Simulation summary

With PBE0, we obtain for thortveitite-type manganous pyrophosphate (C2/m) an E_f of -2.33 eV/atom.
With r²SCAN+D4, we obtain for InP (indium(III) phosphide) an E_f of -0.37 eV/atom. As measured, InP (F-43m) has a formation enthalpy of -0.477 eV/atom (sphalerite, 298 K).
With r2SCAN, we obtain for antifluorite K2Se (Fm-3m) an E_f of -1.30 eV/atom. Measurements on it find a formation enthalpy of -372.6 kJ/mol, or -1.287 eV/atom.
With BEEF-vdW, with its ensemble's spread, we obtain for monoclinic tungstic oxide (P21/c) an E_f of -2.15 eV/atom. In the lab, it shows a formation enthalpy of -840 kJ/mol (yellow, 298 K).